When inverse spinel triiron tetraoxide ((001) in-plane biaxial strain of +1.6%, no out-of-plane cell relaxation) is calculated with SevenNet-0 (machine-learned potential), the strain energy per atom is 3.774 meV atom⁻¹ and the average in-plane normal stress (+ tensile, − compressive) is 3.462 GPa.
We ran MEAM (force field) on TiV₂ [Fd-3m] (under uniaxial strain of +0.75% in the [111] direction) and found that its strain energy per atom is 0.454 meV atom⁻¹ and its applied uniaxial stress (σ > 0 for tension) is 1.300 GPa.
We ran r2SCAN+D3(BJ) on gray selenium (Se) ((0001) biaxial strain, ε = +1%) and found that its strain energy per atom is -0.200 meV atom⁻¹ and its average in-plane normal stress (+ tensile, − compressive) is 0.204 GPa.
When MgZn3Se2Te2 [P3m1] (+0.8% biaxial strain in the (0001) plane) is calculated with PET-OMat-S (machine-learned potential), the strain energy per atom is 0.972 meV atom⁻¹ and the average in-plane normal stress (+ tensile, − compressive) is 0.696 GPa.
We ran MACE-MPA-0 (machine-learned potential) on InAgTe₂ [P-42₁m] ((100) biaxial strain, ε = +4.5%) and found that its strain energy per atom is 14.06 meV atom⁻¹ and its average in-plane normal stress (+ tensile, − compressive) is 1.579 GPa.
When NaSn₃ [Pm-3m] (under uniaxial strain of -2.4% in the [001] direction) is calculated with MACE-MPA-0 (machine-learned potential), the strain energy per atom is 1.412 meV atom⁻¹ and the applied uniaxial stress (σ > 0 for tension) is -0.685 GPa.
When a sheet of Sb2SSeTe (+1.5% biaxial strain in its plane) is calculated with PBE+D3(BJ), the strain energy per atom is 3.548 meV atom⁻¹ and the mean in-plane stress (σxx + σyy)/2 (negative in compression) is 1.303 N/m.
We ran PET-MAD-S 1.6+D3(BJ) (machine-learned potential) on Ba₃ZrTi₂O₉ [Amm2] ((100) biaxial strain, ε = +2%) and found that its strain energy per atom is 6.689 meV atom⁻¹ and its average in-plane normal stress (+ tensile, − compressive) is 3.679 GPa.
When BaPbTi₂O₆ [Pmm2] ((001) biaxial strain, ε = -1.5%) is calculated with DFT (PBEsol), the strain energy per atom is 3.912 meV atom⁻¹ and the average in-plane normal stress (+ tensile, − compressive) is -3.144 GPa.
We ran rigid-ion Morse (force field) on SnSi₂O₆ [C2/c] ((100) biaxial strain, ε = -0.5%) and found that its strain energy per atom is 0.513 meV atom⁻¹ and its average in-plane normal stress (+ tensile, − compressive) is -1.357 GPa.
When an atomically thin sheet of BiSbSeTe₂ (uniaxial strain εyy = +1.6%, y in-plane and ⊥ shortest lattice vector) is calculated with MACE-MPA-0 (machine-learned potential), the strain energy per atom is 1.197 meV atom⁻¹ and the σ2D (uniaxial, tensile positive) is 0.747 N/m.
When a sheet of HfSnS2Se2 (+1.6% biaxial strain in its plane) is calculated with SevenNet-l3i5 (machine-learned potential), the strain energy per atom is 4.329 meV atom⁻¹ and the mean in-plane stress (σxx + σyy)/2 (negative in compression) is 1.023 N/m.
We ran DFT (PBEsol) on stannite-type Cu₂HgSiTe₄ ((001) biaxial strain, ε = -2.4%) and found that its strain energy per atom is 6.582 meV atom⁻¹ and its average in-plane normal stress (+ tensile, − compressive) is -1.621 GPa.
When Ni3Fe [Pmmn] (+3% biaxial strain in the (001) plane, other dimensions held) is calculated with EAM (force field), the strain energy per atom is 23.01 meV atom⁻¹ and the average in-plane normal stress (+ tensile, − compressive) is 10.33 GPa.
When InAl₂Sb₃ [P1] (+4.5% uniaxial deformation along [001], cell otherwise fixed) is calculated with DFT (PBE) (remark: doubtful: it relaxed to a cell whose proportions differ from the given one's by over 8%), the strain energy per atom is 15.98 meV atom⁻¹ and the applied uniaxial stress (σ > 0 for tension) is 3.384 GPa.
When w-boron nitride [P6₃mc] ((0001) biaxial strain, ε = -2.25%) is calculated with GFN1-xTB (tight binding), the strain energy per atom is 20.97 meV atom⁻¹ and the average in-plane normal stress (+ tensile, − compressive) is -26.49 GPa.